Calculated properties

## α-quartz SiO2(10-10) with 7.6 vicinal silanols per nm², band of the Si-O stretch of OH bonded to Si (mixed with the motion of the slab's own bonds; the higher in wavenumber of 2 such; 5 modes per cell), lateral cell size 1.3 nm²
r2SCAN+rVV10 results
mean length of the bonds involved in the stretch: 1.616 Å
bond-projected interatomic force constant in Cartesian coordinates: 28.2 eV/Å²
share of the assigned vibration in the band: 72 %

## clean (100) face of silicon with p(2×2)-ordered buckled dimers, band of the Si-N stretch of N bonded to two C, Hf and Si (mixed with the skeletal bend at N bonded to two C, Hf and Si; one mode per cell) at the reacting site after the step Hf(NEtMe)4 → Hf(NEtMe)3* + NEtMe*, lateral cell size 1.2 nm²
rev-vdW-DF2 results
remark: the product may have lower forms
mean length of the bonds involved in the stretch: 1.887 Å

## (0001) surface of β-Si3N4 bearing 6.0 NH2 and 6.0 NH per square nanometer, band of the symmetric C-H stretch of CH3 bonded to Si (one mode per cell) at the reacting site after the step N-H* + SiMe2(NMe2)2 → N-SiMe(NMe2)2* + CH4, lateral cell size 1.5 nm²
rev-vdW-DF2 results
remark: the product may have lower forms
mean length of the bonds involved in the stretch: 1.104 Å

## hydroxylated (-111) surface of monoclinic ZrO2 with 4.5 bridging OH groups per nm², band of the O-H stretch of OH bonded to two Zr (one mode per cell) at the reacting site before the step O-H* + SiMe3(NMe2) → O-SiMe3* + HNMe2, lateral cell size 1.3 nm²
rev-vdW-DF2 results
mean length of the bonds involved in the stretch: 0.974 Å